Computed values

Ca2ZnZrS5 [Pnma], no spin | DFT-r2SCAN | density 3.44 g/cm³ | cohesive energy 4.76 eV/atom
MgPdV2O6 [P1] | r²SCAN+U | density 4.99 g/cm³ | energy above competing phases 166 meV/atom
orthorhombic Sr<sub>2</sub>ZnO<sub>2</sub>(SO<sub>4</sub>) [Pca2<sub>1</sub>, #29] | DFT-r2SCAN | density 4.22 g/cm³ | cohesive energy 4.87 eV/atom
rhombohedral CrB<sub>2</sub> (chromium diboride) [R-3m, #166] | DFT-r2SCAN | density 5.23 g/cm³ | energy above competing phases 16 meV/atom | cohesive energy 5.62 eV/atom | states at Fermi level 0.35 per eV per atom; vs observed: CrB2 (P6/mmm): density 5.15 g/cm³
tetragonal GaBAs<sub>2</sub> [I-42d, #122] | DFT-r2SCAN | density 5.40 g/cm³ | energy above competing phases 114 meV/atom | cohesive energy 3.87 eV/atom
rhombohedral GeC (germanium carbide) [R-3m, #166] | r²SCAN+rVV10 | density 5.74 g/cm³ | energy above competing phases 479 meV/atom | cohesive energy 5.41 eV/atom
triclinic Zr<sub>2</sub>SnO<sub>5</sub> [P-1, #2] | r²SCAN+rVV10 | density 5.87 g/cm³ | energy above competing phases 59 meV/atom | cohesive energy 6.87 eV/atom
trigonal CoRhBi<sub>2</sub> [P-3m1, #164] | OFR2 | density 12.40 g/cm³ | states at Fermi level 0.69 per eV per atom
rhombohedral perovskite lanthanum aluminum oxide | DFT-r2SCAN | density 6.51 g/cm³ | energy above competing phases -69 meV/atom | cohesive energy 6.83 eV/atom; vs observed: density 6.51 g/cm³ (rhombohedral perovskite)
hexagonal Sc<sub>4</sub>Te<sub>5</sub> [P6<sub>3</sub>/mmc, #194], spin polarisation off | r²SCAN+rVV10 | density 5.40 g/cm³ | cohesive energy 4.65 eV/atom | states at Fermi level 0.365 per eV per atom
K2NiP [P-6m2] | DFT-r2SCAN | density 2.47 g/cm³ | energy above competing phases 28 meV/atom | states at Fermi level 0.32 per eV per atom
triclinic YNiCoO<sub>4</sub> [P-1, #2] | r²SCAN+U | density 5.90 g/cm³ | energy above competing phases 44 meV/atom
monoclinic GaNbWO<sub>6</sub> [P2<sub>1</sub>, #4] | DFT-r2SCAN | density 7.54 g/cm³ | energy above competing phases 55 meV/atom | cohesive energy 6.17 eV/atom
BiAsS3 [P-3m1] | r²SCAN+rVV10 | density 5.37 g/cm³ | energy above competing phases 117 meV/atom | cohesive energy 3.16 eV/atom
orthorhombic Y<sub>2</sub>AlSi<sub>2</sub> [Immm, #71] | DFT-r2SCAN | density 4.26 g/cm³ | energy above competing phases -6 meV/atom | cohesive energy 5.02 eV/atom | states at Fermi level 0.45 per eV per atom
tetragonal MnNiAs [P4/nmm, #129] | DFT-r2SCAN | density 7.48 g/cm³ | energy above competing phases 10 meV/atom | cohesive energy 3.99 eV/atom | states at Fermi level 0.51 per eV per atom
NiMnTi2N4 [P2/c] | DFT-r2SCAN | density 5.29 g/cm³ | energy above competing phases 129 meV/atom | cohesive energy 5.57 eV/atom
monoclinic ordered Hf<sub>0.5</sub>Ti<sub>2.5</sub>N<sub>2</sub> [C2/m, #12] | DFT-r2SCAN | density 6.68 g/cm³ | energy above competing phases 78 meV/atom | cohesive energy 6.49 eV/atom | states at Fermi level 0.51 per eV per atom
orthorhombic VTe<sub>2</sub> (vanadium ditelluride) [Pnnm, #58] | r²SCAN+rVV10 | density 6.45 g/cm³ | energy above competing phases 16 meV/atom | cohesive energy 3.82 eV/atom
triclinic Mg<sub>2</sub>VSe<sub>4</sub>F [P-1, #2] | r²SCAN+rVV10 | density 4.54 g/cm³ | energy above competing phases 173 meV/atom | cohesive energy 3.97 eV/atom
trigonal GaSb<sub>3</sub>O<sub>6</sub> [P-3, #147] | r²SCAN+rVV10 | density 4.98 g/cm³ | energy above competing phases 85 meV/atom | cohesive energy 4.39 eV/atom
orthorhombic Cu<sub>4</sub>O [Pmmm, #47] | DFT-r2SCAN | density 8.03 g/cm³ | energy above competing phases 36 meV/atom | cohesive energy 3.96 eV/atom | states at Fermi level 0.22 per eV per atom
orthorhombic NiWO<sub>4</sub> (nickel(II) tungstate) [P2<sub>1</sub>2<sub>1</sub>2, #18] | r²SCAN+U | density 7.88 g/cm³
MnGa2Al [C2/m], no spin | DFT-r2SCAN | density 6.77 g/cm³ | cohesive energy 3.09 eV/atom
LuYMgSnO6 [R3] | DFT-r2SCAN | density 6.72 g/cm³ | energy above competing phases 72 meV/atom | cohesive energy 6.10 eV/atom
triclinic AuScO [P-1, #2] | r²SCAN+rVV10 | density 9.80 g/cm³ | energy above competing phases 96 meV/atom | cohesive energy 6.01 eV/atom | states at Fermi level 0.18 per eV per atom
Mg2Rh5AlB2 [P4/mbm] | DFT-r2SCAN | density 8.05 g/cm³ | energy above competing phases -57 meV/atom | cohesive energy 5.41 eV/atom | states at Fermi level 0.25 per eV per atom
trigonal AgPtAuO<sub>2</sub> [P3m1, #156] | DFT-r2SCAN | density 11.87 g/cm³ | energy above competing phases 212 meV/atom | cohesive energy 3.73 eV/atom | states at Fermi level 0.49 per eV per atom
rhombohedral InSnTe [R-3m, #166] | r²SCAN+rVV10 | density 5.58 g/cm³ | energy above competing phases 16 meV/atom | cohesive energy 3.15 eV/atom
ThTe2 [P-62m] | r²SCAN+rVV10 | density 8.59 g/cm³ | energy above competing phases -43 meV/atom | cohesive energy 5.17 eV/atom | states at Fermi level 0.05 per eV per atom
tetragonal NaMo<sub>4</sub>O<sub>12</sub> [I-42m, #121] | r²SCAN+U | density 4.57 g/cm³ | energy above competing phases 18 meV/atom | states at Fermi level 0.07 per eV per atom
hexagonal NaMnCrTe<sub>3</sub> [P-6c2, #188] | DFT-r2SCAN | density 5.53 g/cm³ | cohesive energy 3.06 eV/atom